{"compound": "ordered SrSe0.25Te0.75", "space_group": "Cmmm", "system": "-2.4% [100] uniaxial strain", "method": "DFT (r2SCAN)", "direction-averaged hole mass m_h (harmonic mean) [m_0]": 0.404, "energy relative to the unstrained structure [meV/atom]": 3.558, "applied uniaxial stress (σ > 0 for tension) [GPa]": -1.284}
{"compound": "InSbTe2", "space_group": "C2/m", "method": "MS2", "remark": "doubtful", "direction-averaged hole mass m_h (harmonic mean) [m_0]": 0.400}
{"compound": "ordered Mg0.5Zn1.5MnSSe2", "space_group": "Cm", "system": "lattice fixed to that of MgZn3Cd2S2Se4", "method": "DFT-PBEsol", "direction-averaged hole mass m_h (harmonic mean) [m_0]": 0.303, "largest atomic spin magnetic moment [μB]": 4.263}
{"compound": "ordered CrS1.5Se0.5", "space_group": "P3m1", "system": "(0001) biaxial strain, ε = -0.5%", "method": "rev-vdW-DF2", "direction-averaged hole mass m_h (harmonic mean) [m_0]": 2.362, "energy relative to the unstrained structure [meV/atom]": 0.681, "⟨σ_∥⟩ (tension positive) [GPa]": -1.202}
{"compound": "CClN", "space_group": "Imm2", "method": "rev-vdW-DF2", "direction-averaged hole mass m_h (harmonic mean) [m_0]": 1.545}
{"compound": "lead(II) zirconate", "space_group": "Amm2", "system": "shear strain of +1.5% between the [100] and [010] directions", "method": "mBJ", "direction-averaged hole mass m_h (harmonic mean) [m_0]": 0.713}
{"compound": "ordered SrAl0.5Ga0.5SnH", "space_group": "P3m1", "method": "DFT (r2SCAN)", "direction-averaged hole mass m_h (harmonic mean) [m_0]": 0.134}
{"compound": "chalcopyrite cadmium silicon diarsenide", "space_group": "I-42d", "system": "(100) biaxial strain, ε = -2.25%", "method": "vdW-DF2", "direction-averaged hole mass m_h (harmonic mean) [m_0]": 0.101}
{"compound": "NbSeSH", "space_group": "R3m", "system": "-4.5% [11-20] uniaxial strain", "method": "DFT (LDA)", "direction-averaged hole mass m_h (harmonic mean) [m_0]": 0.720}
{"compound": "KHBr2", "space_group": "I4/mcm", "system": "+3% shear strain between [001] and [100]", "method": "DFT (r2SCAN)", "direction-averaged hole mass m_h (harmonic mean) [m_0]": 1.070, "energy relative to the unstrained structure [meV/atom]": 0.447, "σ_shear [GPa]": 0.171}
{"compound": "Cs2BaZn2S4", "space_group": "C2/m", "method": "PBEsol+U", "remark": "doubtful", "direction-averaged hole mass m_h (harmonic mean) [m_0]": 0.949}
{"compound": "CaAg2SnS4", "space_group": "I-42m", "method": "DFT-PBEsol", "remark": "doubtful", "direction-averaged hole mass m_h (harmonic mean) [m_0]": 0.714}
{"compound": "GaAlN2", "space_group": "Cm", "system": "+0.75% biaxial strain in the (100) plane", "method": "AM05", "direction-averaged hole mass m_h (harmonic mean) [m_0]": 0.554}
{"compound": "Cs2NaInClF5", "space_group": "I4mm", "method": "DFT-PBEsol", "remark": "doubtful", "direction-averaged hole mass m_h (harmonic mean) [m_0]": 1.190}
{"compound": "Ag3LaGa2O6", "space_group": "C2/m", "method": "hybrid DFT (HSE06)", "remark": "doubtful", "direction-averaged hole mass m_h (harmonic mean) [m_0]": 1.324}
{"compound": "Al2SSe2", "space_group": "I4_1md", "system": "pressurized to 4 GPa", "method": "TM", "direction-averaged hole mass m_h (harmonic mean) [m_0]": 0.436}
{"compound": "KNiO6I", "space_group": "P312", "method": "SCAN", "remark": "doubtful", "direction-averaged hole mass m_h (harmonic mean) [m_0]": 4.748}
{"compound": "SnZnSSe", "space_group": "P3m1", "method": "TASK", "direction-averaged hole mass m_h (harmonic mean) [m_0]": 0.510}
{"compound": "carbon dioxide", "space_group": "R-3c", "system": "pressurized to 2 GPa", "method": "DFT (LDA)", "remark": "doubtful", "direction-averaged hole mass m_h (harmonic mean) [m_0]": 4.107}
{"compound": "YScIn2N4", "space_group": "I-4m2", "system": "on the lattice of YScGa2N4", "method": "LMBJ", "direction-averaged hole mass m_h (harmonic mean) [m_0]": 0.786}
{"compound": "Na4BaAs2", "space_group": "R-3m", "method": "HLE16", "direction-averaged hole mass m_h (harmonic mean) [m_0]": 0.967}
{"compound": "Rb4TlH5", "space_group": "R-3m", "method": "DFT (r2SCAN)", "direction-averaged hole mass m_h (harmonic mean) [m_0]": 0.752}
{"compound": "chalcopyrite magnesium silicon diphosphide", "system": "+1% [100] uniaxial strain", "method": "DFT-PBEsol", "direction-averaged hole mass m_h (harmonic mean) [m_0]": 0.337, "median ħω of optical transitions [eV]": 4.367, "energy relative to the unstrained structure [meV/atom]": 0.444, "applied uniaxial stress (σ > 0 for tension) [GPa]": 0.704}
{"compound": "CsCl-type strontium monotelluride", "system": "pressurized to 3 GPa", "method": "rMGGAC", "direction-averaged hole mass m_h (harmonic mean) [m_0]": 0.287, "median ħω of optical transitions [eV]": 5.498}